Within r2SCAN, an O atom (bonded to 1 In and 2 Ga; 4.00 Å from the defect) at interstitial H (charge -1; as a hydroxyl; nearest metals Ga at 2.4 Å, In at 2.5 Å, In at 2.7 Å, In at 2.9 Å and In at 3.0 Å) in non-crystalline In-Ga oxide of metal composition In:Ga = 2:1 (remark: such values missed their lab check; a learned potential made the glass; the structure isn't a minimum in HSE06; it may ionize in a larger cell; metals trap two of the electrons, and in HSE06 such forms are almost never as stable as charge +1) is found to have a quadrupole coupling C_Q of ¹⁷O of 3.78 MHz and a field-gradient asymmetry η of 0.89.
An O atom (bonded to 1 In and 2 Ga; 3.19 Å from the defect) at an O vacancy (charge 0; the missing O was bonded to 1 In and 2 Ga; nearest metals Ga at 1.5 Å, In at 1.9 Å, Ga at 2.4 Å, Ga at 3.3 Å and Ga at 3.7 Å) in amorphous phase of In-Ga-Zn-O with 2:3:1 cation stoichiometry was studied in HSE06 on r2SCAN geometries (remark: such values missed their lab check; a learned potential made the glass), where its quadrupole coupling C_Q of ¹⁷O equals 4.20 MHz.